Within r2SCAN meta-GGA, La₂CF in R3̄m, #166 is found to have a ⟨ε2^inter⟩ (λ = 800–2500 nm) of 4.4, a mean absorption cross section per unit volume of a small sphere in water at wavelengths from 700 to 1350 nm of 19.9 μm² per μm³ and a mean absorption cross section per unit volume of a small sphere in water at wavelengths from 400 to 700 nm of 14.1 μm² per μm³.
Pt₄Si in P4/nmm, #129 was studied in r2SCAN meta-GGA, where its ⟨ε2^inter⟩ (λ = 800–2500 nm) equals 44.9, its mean absorption cross section per unit volume of a small sphere in water at wavelengths from 700 to 1350 nm equals 4.3 μm² per μm³ and its mean absorption cross section per unit volume of a small sphere in water at wavelengths from 400 to 700 nm equals 16.5 μm² per μm³.
ZnPdSm in P6̄2m, #189 was studied in r2SCAN meta-GGA, where its ⟨ε2^inter⟩ (λ = 800–2500 nm) equals 42.6, its mean absorption cross section per unit volume of a small sphere in water at wavelengths from 700 to 1350 nm equals 5.8 μm² per μm³ and its mean absorption cross section per unit volume of a small sphere in water at wavelengths from 400 to 700 nm equals 21.1 μm² per μm³.
Within r2SCAN meta-GGA, CoTmSi₂ in Cmcm, #63 is found to have a ⟨ε2^inter⟩ (λ = 800–2500 nm) of 24.1, a mean absorption cross section per unit volume of a small sphere in water at wavelengths from 700 to 1350 nm of 7.7 μm² per μm³ and a mean absorption cross section per unit volume of a small sphere in water at wavelengths from 400 to 700 nm of 17.0 μm² per μm³.
HoTaC2 in R-3m was studied in r2SCAN meta-GGA, where its ⟨ε2^inter⟩ (λ = 800–2500 nm) equals 27.0, its mean absorption cross section per unit volume of a small sphere in water at wavelengths from 700 to 1350 nm equals 6.26 μm² per μm³ and its mean absorption cross section per unit volume of a small sphere in water at wavelengths from 400 to 700 nm equals 17.6 μm² per μm³.
Within r2SCAN meta-GGA, Zr₃ScN in Pm3̄m, #221 is found to have a ⟨ε2^inter⟩ (λ = 800–2500 nm) of 33.8, a mean absorption cross section per unit volume of a small sphere in water at wavelengths from 700 to 1350 nm of 6.9 μm² per μm³ and a mean absorption cross section per unit volume of a small sphere in water at wavelengths from 400 to 700 nm of 14.3 μm² per μm³.
Within r2SCAN meta-GGA, YGe₂ in Cmmm, #65 is found to have a ⟨ε2^inter⟩ (λ = 800–2500 nm) of 45.4, a mean absorption cross section per unit volume of a small sphere in water at wavelengths from 700 to 1350 nm of 4.3 μm² per μm³ and a mean absorption cross section per unit volume of a small sphere in water at wavelengths from 400 to 700 nm of 15.2 μm² per μm³.
Pt₂Sc₅Sb in I4/mcm, #140 was studied in r2SCAN meta-GGA, where its ⟨ε2^inter⟩ (λ = 800–2500 nm) equals 36.5, its mean absorption cross section per unit volume of a small sphere in water at wavelengths from 700 to 1350 nm equals 6.2 μm² per μm³ and its mean absorption cross section per unit volume of a small sphere in water at wavelengths from 400 to 700 nm equals 17.5 μm² per μm³.
Ni₂O₃ in R3̄c, #167 was studied in r2SCAN meta-GGA, where its ⟨ε2^inter⟩ (λ = 800–2500 nm) equals 19.3, its mean absorption cross section per unit volume of a small sphere in water at wavelengths from 700 to 1350 nm equals 13.8 μm² per μm³ and its mean absorption cross section per unit volume of a small sphere in water at wavelengths from 400 to 700 nm equals 18.7 μm² per μm³.
Within r2SCAN meta-GGA, SnPd₅Te₂ in I4/mmm, #139 is found to have a ⟨ε2^inter⟩ (λ = 800–2500 nm) of 32.7, a mean absorption cross section per unit volume of a small sphere in water at wavelengths from 700 to 1350 nm of 4.0 μm² per μm³ and a mean absorption cross section per unit volume of a small sphere in water at wavelengths from 400 to 700 nm of 18.2 μm² per μm³.
ErWC2 in Pnma was studied in r2SCAN meta-GGA, where its ⟨ε2^inter⟩ (λ = 800–2500 nm) equals 25.4, its mean absorption cross section per unit volume of a small sphere in water at wavelengths from 700 to 1350 nm equals 7.0 μm² per μm³ and its mean absorption cross section per unit volume of a small sphere in water at wavelengths from 400 to 700 nm equals 13.4 μm² per μm³.
LaCoSiN in P4/nmm was studied in r2SCAN meta-GGA, where its ⟨ε2^inter⟩ (λ = 800–2500 nm) equals 9.0, its mean absorption cross section per unit volume of a small sphere in water at wavelengths from 700 to 1350 nm equals 9.0 μm² per μm³ and its mean absorption cross section per unit volume of a small sphere in water at wavelengths from 400 to 700 nm equals 13.9 μm² per μm³.
Within r2SCAN meta-GGA, Y₄Ge₂N in I4/mmm, #139 is found to have a ⟨ε2^inter⟩ (λ = 800–2500 nm) of 15.5, a mean absorption cross section per unit volume of a small sphere in water at wavelengths from 700 to 1350 nm of 7.6 μm² per μm³ and a mean absorption cross section per unit volume of a small sphere in water at wavelengths from 400 to 700 nm of 16.1 μm² per μm³.
AlCo₅Sc₁₂ in Immm, #71 was studied in r2SCAN meta-GGA, where its ⟨ε2^inter⟩ (λ = 800–2500 nm) equals 38.3, its mean absorption cross section per unit volume of a small sphere in water at wavelengths from 700 to 1350 nm equals 4.7 μm² per μm³ and its mean absorption cross section per unit volume of a small sphere in water at wavelengths from 400 to 700 nm equals 15.2 μm² per μm³.
Within r2SCAN meta-GGA, Ni₄ScP₃ in P4/mmm, #123 is found to have a ⟨ε2^inter⟩ (λ = 800–2500 nm) of 18.2, a mean absorption cross section per unit volume of a small sphere in water at wavelengths from 700 to 1350 nm of 8.4 μm² per μm³ and a mean absorption cross section per unit volume of a small sphere in water at wavelengths from 400 to 700 nm of 16.4 μm² per μm³.
SnIn₂AgBa in I4mm, #107 was studied in r2SCAN meta-GGA, where its ⟨ε2^inter⟩ (λ = 800–2500 nm) equals 22.9, its mean absorption cross section per unit volume of a small sphere in water at wavelengths from 700 to 1350 nm equals 4.74 μm² per μm³ and its mean absorption cross section per unit volume of a small sphere in water at wavelengths from 400 to 700 nm equals 12.7 μm² per μm³.